Computed values

Crystal; Space group; System; Functional; Lattice constant a [Å]; Lattice constant b [Å]; Lattice constant c [Å]; Density [g/cm³]; Mean distance to the nearest neighbour [Å]; Shortest distance from Al to its first shell of neighbours [Å]
AlB3N4; Imm2; at 3 GPa; r2SCAN+D3(BJ); 2.624; 12.01; 4.684; 2.598; 1.492; 1.651